* C14H12INTe (P-1): r²SCAN+rVV10 number of electrons in occupied 2p states per C atom 2.8, DOS-weighted average of E − E_VBM over occupied C 2p states -5.00 eV, number of electrons in occupied 1s states per H atom 0.7, DOS-weighted average of E − E_VBM over occupied H 1s states -5.88 eV, number of electrons in occupied 2p states per N atom 3.3, DOS-weighted average of E − E_VBM over occupied N 2p states -5.40 eV
* MoCrCo (Imma): DFT (r2SCAN) R at λ = 450 nm 60 %, R at λ = 550 nm 62 %, R at λ = 633 nm 65 %, R at λ = 650 nm 65 %
* Cu1 K2 Te4 V1 (Fddd): r²SCAN+rVV10 ΔE_f -0.70 eV per atom
* Hf2 Rh1 Ta2 (I4/mmm): DFT (r2SCAN) elastic modulus c11 239 GPa, elastic modulus c12 137 GPa, elastic modulus c13 138 GPa, elastic modulus c33 251 GPa, elastic modulus c44 74.2 GPa, elastic modulus c66 71.6 GPa